GW (G0W0@r2SCAN) gives trigonal ordered PbZnSe₁.₇₅Te₀.₂₅ (P3m1, #156) a calculated E_gap of 0.40 eV.

PET-MAD-S 1.6 (machine-learned potential) gives orthorhombic RaAg₂SiS₄ (I222, #23) (remark: doubtful: it relaxed to a cell whose proportions differ from the given one's by over 8%) a cell volume per atom of 24.2 Å³/atom.